Simulation summary

- Ga2 N5 Sc3 (C2/m), +3% isotropic strain within the (010) plane: DFT-PBEsol direction-averaged hole mass mh (harmonic mean) 0.476 m_0, energy difference ΔE with respect to the unstrained lattice 21.16 meV atom⁻¹, direction-averaged in-plane stress σip (positive for tension) 10.27 GPa
- Ir4Cu3Al (I4/mmm): DFT-PBEsol bulk modulus K 262 GPa
- As6 Cd1 Ge4 Sb2 Zn3 (P1): SevenNet-0 (machine-learned potential) atomic volume 25.5 Å³ per atom
- Ge2 Nb1 Si4 V2 (Fmm2): PET-OMAD-S (machine-learned potential) lowest zone-centre optic mode frequency (negative when imaginary) 122.7 cm⁻¹
- Cu2 Ge1 S2 Te2 Zn1 (C2), +1.2% isotropic strain within the (001) plane: DFT (r2SCAN) atomic volume 22.8 Å³ per atom
- Ag4Hg2Sn2SOTe6 (Cm): DFT-PBEsol E_form -0.15 eV/atom
- N3 Zr4 (Cmmm), +2.4% (001) biaxial strain, out-of-plane dimension fixed: DFT (r2SCAN) electronic DOS in a window of about ±0.2 eV centered on the Fermi energy 0.413 states/eV per atom, energy difference ΔE with respect to the unstrained lattice 23.47 meV atom⁻¹, direction-averaged in-plane stress σip (positive for tension) 10.92 GPa
- Ir1 Ti4 Zn3 (Pmmm): DFT (LDA) theoretical Eg 0.00 eV
- Ge1 S3 Sr1 (Pm3̄m): SCAN electronic DOS in a window of about ±0.2 eV centered on the Fermi energy 0.460 states/eV per atom
- Al1 Ga1 Mn2 (P4/mmm): hybrid DFT (HSE06) electronic DOS in a window of about ±0.2 eV centered on the Fermi energy 0.369 states/eV per atom, degree of spin polarisation around EF -25.12 %, largest single-site spin moment (m_max) 4.229 μB
- Hf1 Nb2 Ni4 Si8 Ta1 (I4mm), alternating spin-up and spin-down (110) planes: hybrid DFT (HSE06) (remark: doubtful: it includes the strain energy of another functional's geometry) total energy relative to the FM-initialised calculation 111.5 meV per Ni atom
- Al3 Nb2 Ni1 (R3̄m): MACE-MPA-0 (machine-learned potential) bulk modulus K 162 GPa